wurtzite Zn0.67Mg0.33O with Sc on 12.5% of the cation sites and compensating vacancies on 6.25% of the cation sites, stress-free, one quasi-random Zn23Mg16Sc6O48 cell, single domain by DFT (LDA) (remark: not checked against measurements) => e31 -0.44 C/m², e15 -0.33 C/m², piezoelectric stress constant e31,f of a clamped thin film -4.22 C/m²
Hf0.5Zr0.5O2:(Ga,P) in the polar Pca2₁ phase, on 6.25% and 6.25% of cation sites respectively, σ = 0, Hf14Zr14Ga2P2O64 SQS (one configuration), monodomain, direction 1 = longest axis, direction 3 = +P defined from the fluorite structure by DFT-PBEsol (remark: not checked against measurements) => e31 -1.35 C/m², e32 -1.36 C/m², e15 -0.12 C/m², e24 0.71 C/m²